DFT results

Zn₅Se₂Te₃ [Cm] / WC / electron effective mass 0.09 m_e
B2 NiMn [Pm-3m] / r2SCAN / density of states N(E) averaged over approximately EF ± 0.2 eV 0.527 states/eV per atom / ⟨vF⟩ 4.097 10⁵ m/s / degree of spin polarisation around EF -37.78 % / max. atomic spin moment ms 3.755 Bohr magnetons
Ni₃GeSi₂ [Pm], under uniaxial strain of +1% in the [001] direction / r2SCAN (remark: doubtful: the k-mesh, or the interpolation on it, may be too coarse) / energy relative to the unstrained structure 0.458 meV/atom / longitudinal stress in uniaxial tension (+) or compression (−) 0.808 GPa
barium indium niobate [P4/mmm], under biaxial strain of +3% in the (001) plane, other dimensions fixed / PBEsol / average nearest-neighbor distance 2.213 Å / d_min(Ba–first shell) 2.877 Å / d_max from Ba to its first coordination shell 3.093 Å
Gd3MnFeC6 [P63/m] / PBE+U / net magnetic moment μ 1.8 Bohr magnetons per atom
TiSiO4 [Cmmm] / PBE / K0 236 GPa
B₂NAs [P-4m2] / PW91 (remark: doubtful: the gap is so narrow that the bands may be crossed or inverted) / calculated lowest direct bandgap 0.030 eV
Hg₃CdMgS₅ [Imm2] / PBEsol / hole effective mass mh* harmonically averaged over directions 0.151 m_e / Voigt–Reuss–Hill shear modulus 16.52 GPa / Hill Young's modulus EH 45.36 GPa / ν_VRH 0.373 / aggregate compressional wave velocity VP 3.670 km/s